We ran r²SCAN on the (210) surface of Ba2CaIrO6 (Fm-3m) and found that its surface energy is 1.23 J/m².